First-principles data

## the reaction IrCp(CO)* → Ir(CO)* + (Cp)* on Al/Ir-terminated IrAl(110)
r2SCAN+rVV10//rev-vdW-DF2 results
remark: the same calculation in rev-vdW-DF2 missed its lab check
activation barrier from the adsorbed reactant: 1.09 eV

## the reaction SiH2Cl* → SiH2* + Cl* on Cu(111)
rev-vdW-DF2 results
remark: this method missed its lab check
activation barrier from the adsorbed reactant: 0.30 eV